Crystal & Symmetry & System & Functional & Result \\
\hline
MnFeIn$_2$O$_6$ & #59 & - & r2SCAN+U & stabilisation energy of spiral magnetic order with respect to the lowest-energy collinear order 8.2 meV per magnetic atom; real-space periodicity of the spiral magnetic order 9 Å; canting angle from collinear alignment of the spin spiral's closest spins that rotate relative to each other 65 degrees; turn angle per unit length of the magnetic spiral 384 ° per nm \\
La$_2$FeRhO$_6$ & #14 & - & r2SCAN+U & shear modulus 70 GPa; tensile modulus 187 GPa \\
Co$_2$Ni & #164 & double counting: fixed, kelvin: 600 & PBEsol+DMFT at 600 K with a fixed double counting, paramagnetic & paramagnetic DMFT band gap 0.0 eV; DMFT mass enhancement 2.00; DMFT Sommerfeld coefficient C$_{el}$/T per formula unit 37.5 mJ/(mol K²); largest screened local moment along one axis from paramagnetic DMFT 0.70 μB; largest DMFT instantaneous local moment m$_{inst}$ along the spin quantisation axis 1.60 μB \\
Ni$_2$Pd$_3$Cu & #164 & - & r2SCAN & mean atomic volume 13.2 Å^3/atom \\